DFT results

- NaAg3F4 (Pm-3m, No. 221): PBEsol ΔH_mix relative to AgF (Fm-3m) and NaF (Fm-3m) 13.13 meV atom⁻¹